crystal	space group	functional	enthalpy of mixing ΔH_mix from the F-43m end members SiGe and SnGe [meV per atom]
ordered Sn0.125Si0.375Ge0.5	#215	SevenNet-0 (machine-learned potential)	13.93
ordered Sn0.375Si0.125Ge0.5	#215	SevenNet-0 (machine-learned potential)	17.73